Al2 B5 N7 (R3m) by rev-vdW-DF2 -> theoretical widest gap near the Fermi level 3.051 eV, theoretical gap between filled and empty levels 3.051 eV
L21 NbRu$_2$Al, Pb substitutional on Ru, 1 out of 16 by DFT (PBEsol) -> density of states within about 0.4 eV of the Fermi level 0.395 states/eV per atom
Ir1 V11 (Immm), (001) slab, 18.7-Å-thick slab by hybrid DFT (HSE06) -> theoretical band gap 0.00 eV
Hf2 S1 Se7 Zr2 (P3m1), neutral interstitial Hf, 48-atom supercell, referenced to the pure elements by vdW-DF-cx (remark: doubtful: it includes the strain energy of another functional's geometry) -> defect formation energy -1.13 eV
Mo2 Nb2 S7 Se1 (Pm), Br substitutional on S (site 2 of 7), 1 out of 14 by r2SCAN+rVV10+SOC -> density of states within about 0.4 eV of the Fermi level 0.409 states/eV per atom
Mg7NiO8 (P4/mmm) by hybrid DFT (HSE06) -> theoretical widest gap near the Fermi level 3.546 eV, theoretical gap between filled and empty levels 3.546 eV, largest spin moment on one atom 1.730 μB
VRh8, (100) film, about 8 Å thick ({110} on the underlying cubic axes), with Ir for the outermost Rh by DFT (PBEsol) -> work function 5.00 eV
Bi2 Ca1 O6 (P$\bar{3}$1m) by DFT (PBEsol) -> volume 14.7 Å³ per atom
ZrTiB4 (P6/mmm), (11-20) surface, 7.7 Å film by HSE12s -> density of states within about 0.2 eV of the Fermi level 0.296 states/eV per atom
N4 Ta2 Ti1 Zr1 (Pmm2), Hf substitutional on Ti, 1 out of 4 by BEEF-vdW -> density of states within about 0.4 eV of the Fermi level 0.365 states/eV per atom
Hf1 Mn2 Nb1 (Fm$\bar{3}$m), (110) slab, 4.3-Å-thick slab by optB88-vdW -> net moment 0.70 μB per atom
Ge1 Sc4 Te4 (C2/m), I substitutional on Te (4-fold site), 1 out of 24 by DFT (r2SCAN) -> density of states within about 0.4 eV of the Fermi level 0.156 states/eV per atom
Mo3 Ta3 V2 (Immm) by DFT (PBEsol) -> volume 15.6 Å³ per atom
Cu1 Ga1 Ni1 Rh1, (110)-oriented slab, approximately 8 Å thick by hybrid DFT (HSE06) (remark: doubtful) -> density of states within about 0.2 eV of the Fermi level 0.365 states/eV per atom
Mg2 Ni1 O4 Zn1 (Pm) by PBEsol+SOC -> net moment 0.25 μB per atom
Ba2 Cu2 Se5 Th1 (C2/m), (010) slab, 6.3-Å-thick slab by r2SCAN+D3(BJ)-ATM -> theoretical band gap 0.37 eV